GaMe3 adsorbed on bare Si(111), with adatoms and rest atoms (2×2) (molecular adsorbate, areal density 0.65 nm⁻²) was studied in r2SCAN+rVV10 (remark: at best metastable, as a reacted form is lower in r2SCAN+rVV10), where its surface preparation energy (distortion to the adsorption geometry) equals 0.05 eV, its energy cost of distorting the adsorbate from its free geometry to its adsorbed geometry equals 0.49 eV, its adsorbate-surface interaction energy relative to the deformed fragments equals -1.57 eV and its nonlocal vdW term of the adsorption energy equals -0.31 eV.